Within r²SCAN + T-matrix and Boltzmann transport, Al-site Hf in w-AlN (q = +1, defect density 1×10²⁰ cm⁻³, without phonon-carrier scattering, orientational average) (remark: this method missed its lab check on dopants that give free carriers) is found to have a LTC at 300 K with the defect modelled solely by its mass difference ΔM of 123 W/(m K). C-site Ni in 4H-SiC (P6_3mc, no. 186) (4H structure, k site of the C sublattice, charge state 0, n_def = 1e20 cm⁻³) was studied in HSE06 (partly with r²SCAN force constants) + T-matrix and Boltzmann transport (remark: the same calculation in r2SCAN missed its lab check; from a small supercell, whose images affect the defect strongly), where its κ_lat perpendicular to c at 300 K equals 123 W/(m K) and its κ_L ∥ c at 300 K equals 114 W/(m K). An interstitial B atom in wurtzite GaN (P6_3mc, no. 186) (1E20 defects/cc, defect charge +3, free-carrier scattering off) was studied in r²SCAN + T-matrix and Boltzmann transport (remark: this method missed its lab check on dopants that give free carriers; the defect's scattering is probably a little low), where its κ_lat perpendicular to c at 300 K equals 67.4 W/(m K) and its κ_L ∥ c at 300 K equals 72.2 W/(m K). Within HSE06 (partly with r²SCAN force constants) + T-matrix and Boltzmann transport, Ga-site C in corundum-type Ga2O3 (orientationally averaged, 1×10²⁰ cm⁻³ defects in the +1 charge state, C displaced from the lattice site on relaxation, without phonon–carrier scattering) (remark: the same calculation in r2SCAN missed its lab check on dopants that give free carriers; the defect's scattering is probably a little low) is found to have a lattice thermal conductivity κ_L at 300 K including only the force-constant perturbation of the defect of 11.7 W/(m K). Within PBEsol (partly with r²SCAN force constants) + T-matrix and Boltzmann transport, F at a substitutional site in diamond cubic Si (off-centre F configuration with q = +1, phonon–electron scattering omitted) (remark: the same calculation in r2SCAN missed its lab check on dopants that give free carriers; rough, as it's largely extrapolated to long waves; from a small supercell, whose images affect the defect strongly; rough, as an atom is too loosely held to be harmonic) is found to have a lattice thermal conductivity at 300 K for a defect concentration of 1 × 10²¹ cm⁻³ of 11.4 W/(m K). Within HSE06 (partly with r²SCAN force constants) + T-matrix and Boltzmann transport, K on C's site in C (Fd-3m) (charge +1, 2 unpaired electrons, no free-carrier scattering, 1e20 defects/cm³) (remark: the same calculation in r2SCAN missed its lab check on dopants that give free carriers; leaves out scattering by the defect's spin or reorientation; from a small supercell, whose images affect the defect strongly; rough, as it relaxed to another structure than r2SCAN's; that move may be an artifact of one k-point) is found to have a phonon thermal conductivity at 300 K with mean free paths limited to 20 nm by boundary scattering of 62.1 W/(m K), a phonon thermal conductivity at 300 K with mean free paths limited to 100 nm by boundary scattering of 164 W/(m K) and a phonon thermal conductivity at 300 K with mean free paths limited to 1000 nm by boundary scattering of 311 W/(m K). Al-site Ge in α-Al2O3 (R-3c, no. 167) (1E20 defects/cc, defect charge -1, free-carrier scattering off) was studied in r²SCAN + T-matrix and Boltzmann transport (remark: this method missed its lab check on dopants that give free carriers; the defect's scattering is probably a little low), where its κ_lat perpendicular to c at 300 K equals 28.4 W/(m K) and its κ_L ∥ c at 300 K equals 28.6 W/(m K).